First-principles data

- vacuum-separated Hf0.5Zr0.5O2 (100) slab containing 6 cation planes and constructed from the antipolar orthorhombic structure (space group Pbca), indices based on a 10.0 × 5.2 × 5.1 Å unit cell, layered Hf/Zr ordering, 1 adsorbed H2O per face, 27 Å² surface cell: LDA on r2SCAN+rVV10 geometries (remark: the same calculation in r2SCAN+rVV10 missed its lab check) surface energy (mean of both faces, relative to the crystal and free H2O at 0 K) 0.71 J/m², energy change from the bare film (per H2O taken up, negative if favorable) -2.227 eV
- isolated slab with 6 metal-atom layers built from bulk P42/nmc ZrO2 in the (110) orientation, 3.6 x 3.6 x 5.2 Å reference cell for hkl, uncovered surfaces: PBEsol on r2SCAN+rVV10 geometries (remark: not checked against measurements; it may have no barrier to the lower form; only metastable) surface energy (mean of both faces) 1.82 J/m², energy relative to the bulk monoclinic (P21/c) phase 580.8 meV per cation, magnitude of the difference between its faces' vacuum levels 0.01 eV
- a free-standing (100) film of 6 cation layers cut from antipolar orthorhombic (Pbca) HfO2, indexed on a 10.0 × 5.2 × 5.0 Å cell, with 1 H2O taken up on each face per 26 Å² cell: HSE06 on r2SCAN+rVV10 geometries (remark: the same calculation in r2SCAN+rVV10 missed its lab check) surface energy (mean of both faces, relative to the crystal and free H2O at 0 K) 0.84 J/m², energy change from the bare film (per H2O taken up, negative if favorable) -1.826 eV